Computed values

AuIn4 [Ccce] / DFT-PBEsol / formation energy: -0.12 eV atom⁻¹
HfZrO4 [Pc] / DFT-r2SCAN / mh* (harmonic average over directions): 1.827 m_e
HfTa3Si4 [Pmmn] / DFT-PBEsol / formation energy: -0.36 eV atom⁻¹
TiSe2, ultrathin sheet / DFT (LDA) / density of states within about 0.2 eV of the Fermi energy: 0.315 states/eV per atom